Simulation summary

| Compound | Space group | Method | Result | observed |
|---|---|---|---|---|
| monoclinic Ta2TeO8 | C2/m | HSE06 hybrid DFT | electronic permittivity 3.49; refractive index 1.87; birefringence 0.203; reflectance below the gap 0.092; electronic polarisability 17.4 Å³ per formula unit | - |
| tetragonal Na3AuO2 | P42/mnm | r2SCAN meta-GGA | electronic permittivity 3.16; ionic permittivity 3.91; refractive index 1.78; birefringence 0.087; reflectance below the gap 0.078; electronic polarisability 10.6 Å³ per formula unit | - |
| SrMnO4 | P21/c | HSE06 hybrid DFT | electronic permittivity 3.50; refractive index 1.87; birefringence 0.133; reflectance below the gap 0.092; electronic polarisability 9.27 Å³ per formula unit | - |
| CsGaS3 | P21/c | r²SCAN and r²SCAN+rVV10 | electronic permittivity 3.90; ionic permittivity 3.54; refractive index 1.97; birefringence 0.214; reflectance below the gap 0.107; electronic polarisability 16.6 Å³ per formula unit | - |
| 10H-SiC | P3m1 | HSE06 hybrid DFT | electronic permittivity 6.43; refractive index 2.54; birefringence 0.046; reflectance below the gap 0.189; electronic polarisability 3.18 Å³ per formula unit | SiC (moissanite): refractive index = 2.65 (single crystal, synthetic gemstone); SiC (phase not stated): size of the birefringence = 0.043 (visible); SiC (α): electronic permittivity = 6.7 (from n squared) |
| tetragonal SrAu2S2 | I41/amd | r²SCAN and r²SCAN+rVV10 | electronic permittivity 6.45; ionic permittivity 5.92; refractive index 2.54; birefringence 0.021; reflectance below the gap 0.189; electronic polarisability 18.3 Å³ per formula unit | - |
| ScVCo2Sb2 | Pmn21 | r2SCAN meta-GGA | electronic permittivity 19.9; ionic permittivity 10.9; refractive index 4.46; birefringence 0.049; reflectance below the gap 0.402; electronic polarisability 21.1 Å³ per formula unit | - |
| orthorhombic AgInHfS4 | Imma | HSE06 hybrid DFT | electronic permittivity 6.91; refractive index 2.63; birefringence 0.109; reflectance below the gap 0.202; electronic polarisability 24.9 Å³ per formula unit | - |
| CsCl-type CaO | - | HSE06 hybrid DFT | electronic permittivity 3.85; refractive index 1.96; birefringence 0.000; reflectance below the gap 0.106; electronic polarisability 2.85 Å³ per formula unit | CaO (Fm-3m): electronic permittivity = 3.28 (square of refractive index, labelled sodium D line); CaO (cubic, Fm-3m): refractive index = 1.8396 (single crystal, at 589 nm, 298 K) |
| monoclinic Li4(OH)3Br | P21/m | r2SCAN meta-GGA | electronic permittivity 2.34; ionic permittivity 2.30; refractive index 1.53; birefringence 0.010; reflectance below the gap 0.044; electronic polarisability 9.68 Å³ per formula unit | - |
| monoclinic CuCrP2Se6 | C2 | HSE06 hybrid DFT | electronic permittivity 8.70; refractive index 2.95; birefringence 0.935; reflectance below the gap 0.244; electronic polarisability 38.1 Å³ per formula unit | - |
| orthorhombic CuMoO4 | Cmcm | HSE06 hybrid DFT | electronic permittivity 3.92; refractive index 1.98; birefringence 0.145; reflectance below the gap 0.108; electronic polarisability 9.01 Å³ per formula unit | - |
| BaGa2Si2O8 | C2/c | HSE06 hybrid DFT | electronic permittivity 2.62; refractive index 1.62; birefringence 0.016; reflectance below the gap 0.056; electronic polarisability 16.1 Å³ per formula unit | - |
| Al2GeTe | I-42d | r²SCAN and r²SCAN+rVV10 | electronic permittivity 10.0; ionic permittivity 2.29; refractive index 3.17; birefringence 0.029; reflectance below the gap 0.271; electronic polarisability 19.0 Å³ per formula unit | - |
| BaNiF4 | Cmc21 | r²SCAN+U and HSE06 | electronic permittivity 2.39; ionic permittivity 7.55; refractive index 1.55; birefringence 0.040; reflectance below the gap 0.046; electronic polarisability 6.61 Å³ per formula unit | - |
| cubic NiGaCr4S8 | F-43m | HSE06 hybrid DFT | electronic permittivity 8.90; refractive index 2.98; birefringence 0.000; reflectance below the gap 0.248; electronic polarisability 41.9 Å³ per formula unit | - |